Simulation summary

We ran r²SCAN on Ni₅SrAs₃ (Cmcm) and found that its magnetic moment is 0.0 μB per atom. When orthorhombic molybdenum digermanide is calculated with vdW-DF-cx, the magnetic moment is 0.0 μB per atom. We ran HSE06 on CsTe₂O₆ (R3̄m) and found that its magnetic moment is 0.0 μB per atom. When double perovskite barium zinc tungstate is calculated with r²SCANh, the magnetic moment is 0.0 μB per atom. When Y₂GeI₂ (R3̄m) is calculated with HSE06+D3, the magnetic moment is 0.0 μB per atom. We ran r²SCAN on karrooite (MgTi2O5) (Cmcm) and found that its magnetic moment is 0.0 μB per atom. We ran r²SCAN+U on Cr3(P2O7)2 (P-1) (remark: the magnetic order is undecided) and found that its magnetic moment is 0.1 μB per atom. When Au₅Rb (P6/mmm) is calculated with r²SCAN, the magnetic moment is 0.0 μB per atom. We ran r²SCANh on calcium metagermanate wollastonite (P1̄) and found that its magnetic moment is 0.0 μB per atom. We ran HSE06+D3 on ZrGeO₃ (R3̄) and found that its magnetic moment is 0.0 μB per atom. When Os₂NiSr₃O₉ (P3̄m1) is calculated with r²SCAN, the magnetic moment is 0.0 μB per atom. When Rh₂Mg₄Ce (P4₂/mnm) is calculated with r²SCAN, the magnetic moment is 0.0 μB per atom. When Ca5Si2Sb (I4/mcm) is calculated with GGA-PBEsol, the magnetic moment is 0.0 μB per atom. When Sc₅CO₅ (C2/m) is calculated with r²SCAN, the magnetic moment is 0.0 μB per atom. When ZrSrNaSbO₆ (F4̄3m) is calculated with r²SCAN+rVV10, the magnetic moment is 0.0 μB per atom. When LaBa₅O₆ (C2/m) is calculated with r²SCAN, the magnetic moment is 0.0 μB per atom. We ran r²SCAN+U on Mn₄Cu₃YbO₁₂ (Im3̄) and found that its magnetic moment is 0.6 μB per atom. When C15b Cu₅Zr is calculated with GGA-PBEsol, the magnetic moment is 0.0 μB per atom. When PtCa₂O₄ (Cmmm) is calculated with HSE06, the magnetic moment is 0.0 μB per atom. When NiAs-type TiSb (P63/mmc) is calculated with LDA, the magnetic moment is 0.0 μB per atom. We ran r²SCAN+rVV10 on Sn₃Te₂Se (P3̄m1) and found that its magnetic moment is 0.0 μB per atom. When In7Ge2 (P-31m) is calculated with r²SCAN, the magnetic moment is 0.0 μB per atom. When TiRhZn (P4/nmm) is calculated with r²SCAN, the magnetic moment is 0.0 μB per atom. When CuCa₂Sb₂O₈ (C2/m) is calculated with r²SCAN+U (remark: the magnetic order is undecided), the magnetic moment is 0.1 μB per atom.